DFT results

DFT (r2SCAN) predicts that an O atom (bonded to 1 In, 1 Ga and 2 Zn at 1.89 to 2.15 Å) in amorphous InGaZnO4 cooled from the melt at 270 K/ps (defect-free quenched configuration #7) (remark: such values missed their lab check; a learned potential made the glass) has a nuclear quadrupole coupling constant C_Q of ¹⁷O of -3.37 MHz and an asymmetry parameter of the nuclear quadrupole interaction of 0.81.